| formula | space group | case | method | remark | result |
|---|---|---|---|---|---|
| HfNi4P2 | P42/mnm | Si at infinite dilution | r2SCAN meta-GGA | it replaces P | solution energy at the solubility limit 0.31 eV; ΔV on adding the solute 1.4 Å³ per solute atom |
| TaFe2 | P63/mmc | Sn at infinite dilution | r2SCAN meta-GGA | it replaces Ta | solution energy at the solubility limit 0.12 eV; ΔV on adding the solute 1.2 Å³ per solute atom |
| orthorhombic palladium monogermanide | - | P at infinite dilution | r2SCAN meta-GGA | it replaces Ge | solution energy at the solubility limit 0.55 eV; ΔV on adding the solute -1.8 Å³ per solute atom |
| Mn3Sn2 | Pnma | Ca at infinite dilution | r2SCAN meta-GGA | it replaces Mn | solution energy at the solubility limit 1.90 eV; ΔV on adding the solute 25.0 Å³ per solute atom |
| CoCu2Al7 | P4/mnc | Mn at infinite dilution | r2SCAN meta-GGA | it replaces Co | solution energy at the solubility limit 0.33 eV; ΔV on adding the solute 3.2 Å³ per solute atom |
| L12-ordered NiPt3 | - | Cu at infinite dilution | r2SCAN meta-GGA | it replaces Ni | solution energy at the solubility limit -0.06 eV; ΔV on adding the solute 0.7 Å³ per solute atom |
| FeIr3 | Pm-3m | Mn at infinite dilution | r2SCAN meta-GGA | it replaces Fe | solution energy at the solubility limit -0.04 eV; ΔV on adding the solute 0.6 Å³ per solute atom; magnetic moment m of the solute 3.4 μB |
| MnP-type nickel germanide | - | Co at infinite dilution | r2SCAN meta-GGA | it replaces Ni | solution energy at the solubility limit -0.05 eV; ΔV on adding the solute -1.4 Å³ per solute atom |
| B2 FeCo | Pm-3m | dilute Ru solute | r2SCAN meta-GGA | it replaces Co | solution energy at the solubility limit 0.37 eV; ΔV on adding the solute 4.4 Å³ per solute atom; magnetic moment m of the solute 1.1 μB |
| NbAs (niobium arsenide) | I41md | Cr at infinite dilution | r2SCAN meta-GGA | it replaces Nb | solution energy at the solubility limit 1.13 eV; ΔV on adding the solute -2.1 Å³ per solute atom; magnetic moment m of the solute 2.8 μB |
| Ti6Si2B | P-62m | Fe at infinite dilution | r2SCAN meta-GGA | it replaces Ti | solution energy at the solubility limit 0.94 eV; ΔV on adding the solute -6.7 Å³ per solute atom; magnetic moment m of the solute 2.5 μB |
| Zr3Ti2Ga3 | P63/mcm | Al at infinite dilution | r2SCAN meta-GGA | it replaces Ga | solution energy at the solubility limit 0.11 eV; ΔV on adding the solute 1.6 Å³ per solute atom |